Simulation summary

Mg2MnSe3 (magnesium manganese selenide) (space group Imm2) | GGA-PBEsol (remark: not the ground state) | average volume per atom 26 Å³/atom
Sr2Ag (space group I4/mcm) | GGA-PBEsol | average volume per atom 36 Å³/atom